{"compound": "cubic magnesium monoxide", "space_group": "Fm-3m", "system": "Ti–Na defect pair (TiMg–NaMg)", "method": "PBE0", "ε(+1/0) − E_v [eV]": 3.89, "ε(0/−1) − E_v [eV]": 5.76}
{"compound": "w-aluminium nitride", "system": "O–Ca defect pair (ON–CaAl)", "method": "DFT-r2SCAN", "remark": "at or just beyond a band edge in HSE06", "ε(0/−2) − E_v [eV]": 5.24}
{"compound": "monoclinic zirconium oxide", "system": "Si–Ga defect pair (SiZr–GaZr)", "method": "DFT-r2SCAN", "remark": "some electrons of Ga_Zr–Si_Zr(-3) may be the host's own; the host may rearrange around Ga_Zr–Si_Zr(-3)", "ε(−1/−3) − E_v [eV]": 4.42}
{"compound": "tetragonal Ag2CuPS4", "space_group": "I-4", "method": "DFT-r2SCAN", "volume per atom [Å3/atom]": 19.9}
{"compound": "tetragonal Sc4AsS3", "space_group": "I4/mmm", "system": "(101) facet, outermost layer ScS, subsurface ScS and ScAs and, on the other side, outermost layer ScS, subsurface ScAs", "method": "DFT-r2SCAN", "avg. surface energy γ_s [J/m2]": 0.98, "mean surface stress (f_xx + f_yy)/2 (tension positive) [N/m]": 1.1}
{"compound": "tetragonal BaAg4Te3", "space_group": "P4/mmm", "system": "(100) facet, outermost layer a half layer of Ag2Te2, subsurface BaAg2Te", "method": "r2SCAN+rVV10", "surface energy per unit area [J/m2]": 0.42}
{"compound": "stannite Cu2ZnSiTe4", "space_group": "I-42m", "system": "Zn monovacancy (VZn), in the growth limit that most favours this defect", "method": "r2SCAN+rVV10 with HSE06 band edges", "remark": "further charges may be stable", "defect formation energy at mid-gap [eV]": 0.26}
{"compound": "orthorhombic ScMnFe", "space_group": "Imma", "system": "(001) facet, outermost layer a half layer of Mn, subsurface Sc", "method": "DFT-r2SCAN", "electron work function [eV]": 3.14}
{"compound": "trigonal AgScP2S6", "space_group": "P-31c", "system": "(0001) facet, outermost layer 3 S, subsurface P", "method": "r2SCAN+rVV10", "cleavage energy E_cl [meV Å⁻²]": 17.4, "scalar surface stress ½ Tr f (positive if tensile) [N/m]": 0.0}
{"compound": "spinel AgIn5S8", "system": "Sr-on-Ag substitution (SrAg), in the growth limit that most favours this defect", "method": "r2SCAN with HSE06 band edges", "defect formation energy at mid-gap [eV]": 0.47}
{"compound": "monoclinic hafnium dioxide", "system": "La–C defect pair (LaHf–CO)", "method": "DFT-HSE06", "total magnetic moment in charge state +3 [μB]": 0, "total magnetic moment in charge state +2 [μB]": 1, "total magnetic moment in charge state 0 [μB]": 1, "total magnetic moment in charge state -1 [μB]": 0, "total magnetic moment in charge state -2 [μB]": 1, "total magnetic moment in charge state -3 [μB]": 0}
{"compound": "orthorhombic Ba3MoN4", "space_group": "Pbca", "system": "neutral Mo monovacancy (VMo), Mo-rich limit", "method": "DFT-r2SCAN", "formation enthalpy [eV]": 6.35}
{"compound": "Zn4(P2S6)3", "space_group": "C2/m", "system": "(001) surface, ending in 3 S over 2 S, from the bulk band edges", "method": "DFT-HSE06", "valence band maximum below the vacuum level [eV]": 6.71}
{"compound": "tetragonal ordered MgTe0.2Se0.8", "space_group": "I-4m2", "system": "(001) facet, outermost layer a half layer of Mg, subsurface Se, Mg, Se, Mg, Se, Mg and Se and, on the other side, outermost layer a half layer of Mg, subsurface Te", "method": "r2SCAN+rVV10", "avg. surface energy γ_s [J/m2]": 0.84, "filled surface-state position with respect to the VB maximum [eV]": 0.20, "mean surface stress (f_xx + f_yy)/2 (tension positive) [N/m]": -0.4}
{"compound": "tetragonal Sc2Mg2Ag", "space_group": "I4/mmm", "system": "(103) facet, outermost layer Ag, subsurface Sc", "method": "DFT-r2SCAN", "electron work function [eV]": 3.86}
{"compound": "rhombohedral CdAl4Sb4S", "space_group": "R3m", "system": "antisite S on the Sb sublattice (SSb), 3a site (0, 0, 0.95), most favorable growth conditions for the defect", "method": "r2SCAN+rVV10 with HSE06 band edges", "remark": "further charges may be stable", "formation energy in the +1 charge state with the Fermi level at the valence band maximum [eV]": 0.34, "formation energy in the -1 charge state with the Fermi level at the valence band maximum [eV]": 3.11, "formation energy in the -2 charge state with the Fermi level at the valence band maximum [eV]": 5.20}